| crystal | space group | theory | result |
|---|---|---|---|
| CuRuF6 | P-1 | r²SCAN | root mean square displacement (RMSD) of Cu along the crystallographic a axis at 298 K 0.092 angstrom; √⟨u_b²⟩ of Cu at 298 K 0.097 angstrom; root mean square atomic displacement (Cu, ∥ c, 298 K) 0.087 angstrom; root mean square displacement (RMSD) of Ru along the crystallographic a axis at 298 K 0.085 angstrom; √⟨u_b²⟩ of Ru at 298 K 0.085 angstrom; root mean square atomic displacement (Ru, ∥ c, 298 K) 0.081 angstrom |
| nitrate of potash phase IV | Pnma | r²SCAN | root mean square displacement (RMSD) of O along the crystallographic a axis at 298 K 0.226 angstrom; √⟨u_b²⟩ of O at 298 K 0.194 angstrom; root mean square atomic displacement (O, ∥ c, 298 K) 0.206 angstrom |
| orthorhombic bismuth metasilicate | Cmc2_1 | r²SCAN | root mean square displacement (RMSD) of Bi along the crystallographic a axis at 298 K 0.086 angstrom; √⟨u_b²⟩ of Bi at 298 K 0.086 angstrom; root mean square atomic displacement (Bi, ∥ c, 298 K) 0.085 angstrom; root mean square displacement (RMSD) of Si along the crystallographic a axis at 298 K 0.070 angstrom; √⟨u_b²⟩ of Si at 298 K 0.071 angstrom; root mean square atomic displacement (Si, ∥ c, 298 K) 0.067 angstrom |
| InGa2CrS6 | C2/c | r²SCAN | root mean square displacement (RMSD) of Cr along the crystallographic a axis at 298 K 0.082 angstrom; √⟨u_b²⟩ of Cr at 298 K 0.078 angstrom; root mean square atomic displacement (Cr, ∥ c, 298 K) 0.076 angstrom; root mean square displacement (RMSD) of S along the crystallographic a axis at 298 K 0.115 angstrom; √⟨u_b²⟩ of S at 298 K 0.102 angstrom; root mean square atomic displacement (S, ∥ c, 298 K) 0.092 angstrom |